First-principles data

[PET-OMat-S+D3(BJ) (machine-learned potential)] InBAl2P4 [No. 6]: min. optical phonon freq. at Γ (imag. as negative) = 80.97 cm^-1